Calculated properties

In2AgAsS2 (I-4m2, no. 119) was studied in r²SCAN+rVV10, where its electron density of states mass equals 0.061 m_e, its effective density of conduction states at 300 K equals 3.8e+17 per cm³, its distance to the next conduction band equals 2.14 eV, its hole mass equals 0.64 m_e, its hole density of states mass equals 1.4 m_e and its effective density of valence states at 300 K equals 4e+19 per cm³.
Within r²SCAN+rVV10, C8H17N3O4S2 (P2_1, no. 4) is found to have an electron density of states mass of 8.8 m_e, an effective density of conduction states at 300 K of 6.5e+20 per cm³, a distance to the next conduction band of 0.00 eV, a hole mass of 6.6 m_e, a hole density of states mass of 11 m_e and an effective density of valence states at 300 K of 9e+20 per cm³.
AuCs5I4 (I4/m, no. 87) was studied in r²SCAN+rVV10, where its electron density of states mass equals 3.7 m_e, its effective density of conduction states at 300 K equals 1.8e+20 per cm³, its distance to the next conduction band equals 0.18 eV, its hole mass equals 3.3 m_e, its hole density of states mass equals 6.1 m_e and its effective density of valence states at 300 K equals 3.8e+20 per cm³.
Within DFT-r2SCAN, tetragonal Ru2Si3 (P-4c2, no. 116) is found to have an electron density of states mass of 1.6 m_e, an effective density of conduction states at 300 K of 5.1e+19 per cm³, a distance to the next conduction band of 0.13 eV, a hole mass of 0.42 m_e, a hole density of states mass of 0.48 m_e and an effective density of valence states at 300 K of 8.3e+18 per cm³. In the lab, Ru2Si3 (orthorhombic, Pbcn) shows a hole mass of 7.5 m_e (derived from temperature dependence of transport, Hall mobility and Seebeck).
CdHPO3 (R-3, no. 148) was studied in DFT-r2SCAN, where its electron density of states mass equals 0.51 m_e, its effective density of conduction states at 300 K equals 9.1e+18 per cm³, its distance to the next conduction band equals 1.80 eV, its hole mass equals 3.3 m_e, its hole density of states mass equals 7.4 m_e and its effective density of valence states at 300 K equals 5.1e+20 per cm³.
Within DFT-r2SCAN, Cu3MgScSe4 (P-43m) is found to have an electron density of states mass of 0.30 m_e, an effective density of conduction states at 300 K of 4.2e+18 per cm³, a distance to the next conduction band of 0.39 eV, a hole mass of 1.2 m_e, a hole density of states mass of 3.1 m_e and an effective density of valence states at 300 K of 1.3e+20 per cm³.
Ir4RaS8 (C2/m, no. 12) was studied in DFT-r2SCAN, where its electron density of states mass equals 2.4 m_e, its effective density of conduction states at 300 K equals 9.1e+19 per cm³, its distance to the next conduction band equals 0.66 eV, its hole mass equals 2.9 m_e, its hole density of states mass equals 3.8 m_e and its effective density of valence states at 300 K equals 1.9e+20 per cm³.
Within r²SCAN+rVV10, PbRb2Cl2F4 (I4/mmm, no. 139) is found to have an electron density of states mass of 0.96 m_e, an effective density of conduction states at 300 K of 2.4e+19 per cm³, a distance to the next conduction band of 3.82 eV, a hole mass of 16 m_e, a hole density of states mass of 23 m_e and an effective density of valence states at 300 K of 2.7e+21 per cm³.
Li3N (P6/mmm, no. 191) was studied in DFT-r2SCAN, where its electron density of states mass equals 0.37 m_e, its effective density of conduction states at 300 K equals 5.7e+18 per cm³, its hole mass equals 1.5 m_e, its hole density of states mass equals 2.9 m_e, its effective density of valence states at 300 K equals 1.2e+20 per cm³ and its distance to the next valence band equals 0.00 eV.
Within DFT-r2SCAN, Mg3CaSiN4 (I4_1/a, no. 88) is found to have an electron density of states mass of 0.36 m_e, an effective density of conduction states at 300 K of 5.5e+18 per cm³, a distance to the next conduction band of 0.54 eV, a hole mass of 3.8 m_e, a hole density of states mass of 7.9 m_e and an effective density of valence states at 300 K of 5.6e+20 per cm³.
Within DFT-r2SCAN, TlCsSbF5 (Cmcm, no. 63) is found to have an electron density of states mass of 0.99 m_e, an effective density of conduction states at 300 K of 2.5e+19 per cm³, a distance to the next conduction band of 0.18 eV, a hole mass of 8.2 m_e, a hole density of states mass of 7.6 m_e and an effective density of valence states at 300 K of 5.3e+20 per cm³.
Hg3BaNa4F12 (Im-3, no. 204) was studied in DFT-r2SCAN, where its electron density of states mass equals 0.70 m_e, its effective density of conduction states at 300 K equals 1.5e+19 per cm³, its distance to the next conduction band equals 1.70 eV and its distance to the next valence band equals 0.00 eV.
Np2CrNa3S6 (C2/m, no. 12) was studied in DFT-r2SCAN, where its electron density of states mass equals 2.0 m_e, its effective density of conduction states at 300 K equals 7e+19 per cm³, its distance to the next conduction band of its spin equals 0.04 eV, its distance to the conduction bottom of the other spin equals 0.85 eV, its hole mass equals 2.4 m_e and its hole density of states mass equals 1.7 m_e.
FeNiAgF6 (P-31c, no. 163) was studied in r²SCAN+U, where its electron density of states mass equals 40 m_e, its effective density of conduction states at 300 K equals 6.4e+21 per cm³, its distance to the next conduction band of its spin equals 0.01 eV, its hole mass equals 7.9 m_e, its hole density of states mass equals 9.7 m_e and its effective density of valence states at 300 K equals 7.5e+20 per cm³.
C18H22N4O6 (P-1, no. 2) was studied in r²SCAN+rVV10, where its electron density of states mass equals 3.6 m_e, its effective density of conduction states at 300 K equals 1.7e+20 per cm³, its distance to the next conduction band equals 0.09 eV, its hole mass equals 35 m_e, its hole density of states mass equals 15 m_e and its effective density of valence states at 300 K equals 1.5e+21 per cm³.
K3Mg2ZnF9 (P-3m1) was studied in DFT-r2SCAN, where its electron density of states mass equals 0.56 m_e, its effective density of conduction states at 300 K equals 1.1e+19 per cm³, its distance to the next conduction band equals 2.92 eV, its hole mass equals 10 m_e, its hole density of states mass equals 21 m_e and its effective density of valence states at 300 K equals 2.4e+21 per cm³.
Within r²SCAN+U+rVV10, Ti2HgI6 (C2/m, no. 12) is found to have an electron density of states mass of 4.0 m_e, an effective density of conduction states at 300 K of 2e+20 per cm³, a distance to the next conduction band of its spin of 0.00 eV, a distance to the conduction bottom of the other spin of 0.60 eV, a hole mass of 0.53 m_e and a hole density of states mass of 0.44 m_e.
Within r²SCAN+rVV10, C5H4ClNO2 (P2_1/c, no. 14) is found to have an electron density of states mass of 2.2 m_e, an effective density of conduction states at 300 K of 8e+19 per cm³, a distance to the next conduction band of 0.00 eV, a hole mass of 4.0 m_e, a hole density of states mass of 8.7 m_e and an effective density of valence states at 300 K of 6.5e+20 per cm³.
Rb2Se2O7 (C2/c, no. 15) was studied in DFT-r2SCAN, where its electron density of states mass equals 0.74 m_e, its effective density of conduction states at 300 K equals 1.6e+19 per cm³, its distance to the next conduction band equals 0.59 eV, its hole mass equals 31 m_e, its hole density of states mass equals 23 m_e and its effective density of valence states at 300 K equals 2.9e+21 per cm³.
Rb3Ca2PaS6 (C2/m) was studied in r²SCAN+rVV10, where its electron density of states mass equals 21 m_e, its effective density of conduction states at 300 K equals 2.5e+21 per cm³, its distance to the next conduction band equals 0.17 eV, its hole mass equals 3.5 m_e, its hole density of states mass equals 6.4 m_e and its effective density of valence states at 300 K equals 4e+20 per cm³.
Within DFT-r2SCAN, WCr2Si6 (C222) is found to have an electron density of states mass of 1.1 m_e, an effective density of conduction states at 300 K of 2.8e+19 per cm³, a distance to the next conduction band of 0.25 eV, a hole mass of 0.83 m_e, a hole density of states mass of 1.3 m_e and an effective density of valence states at 300 K of 3.6e+19 per cm³.
Within r²SCAN+rVV10, K2PtCl4 (P4/mmm) is found to have an electron density of states mass of 1.3 m_e, an effective density of conduction states at 300 K of 3.5e+19 per cm³, a distance to the next conduction band of 3.68 eV, a hole mass of 2.6 m_e, a hole density of states mass of 9.7 m_e and an effective density of valence states at 300 K of 7.6e+20 per cm³.
Within r²SCAN+rVV10, BaNa4Si2Se6 (C2, no. 5) is found to have an electron density of states mass of 1.6 m_e, an effective density of conduction states at 300 K of 5.2e+19 per cm³, a distance to the next conduction band of 0.20 eV, a hole mass of 2.1 m_e, a hole density of states mass of 2.8 m_e and an effective density of valence states at 300 K of 1.2e+20 per cm³.
Within DFT-r2SCAN, RbOsO4 (I41/a) is found to have an electron density of states mass of 6.2 m_e, an effective density of conduction states at 300 K of 3.9e+20 per cm³, a distance to the next conduction band of its spin of 0.26 eV, a hole mass of 18 m_e, a hole density of states mass of 24 m_e and an effective density of valence states at 300 K of 2.9e+21 per cm³.